{"formula": "KTe", "sg": "P63/mmc", "case": "(11-20) surface, 11.1 Å film", "xc": "r2SCAN meta-GGA", "calculated band-gap energy [eV]": 1.10}
{"formula": "OsO2BrCl", "sg": "Fmm2", "xc": "MS-PBEl", "remark": "doubtful: it includes the strain energy of another functional's geometry", "OsO₂Cl₂–OsO₂Br₂ mixing energy (I4/mmm endmembers as reference) [meV per atom]": 0.923}
{"formula": "In₃Te₂", "sg": "R3̄m", "xc": "DFT (PBEsol)", "DOS within ~0.2 eV of E_F [states/eV per atom]": 0.339, "modulus of rigidity (Hill average) [GPa]": 19.34, "polycrystalline Young's modulus (Hill) [GPa]": 49.39, "stiffness matrix element C11 [GPa]": 61.01, "stiffness matrix element C12 [GPa]": 23.18, "stiffness matrix element C13 [GPa]": 27.00}
{"formula": "Mo₂STe₃", "sg": "Pm", "xc": "r2SCAN-L", "DOS within ~0.4 eV of E_F [states/eV per atom]": 0.334}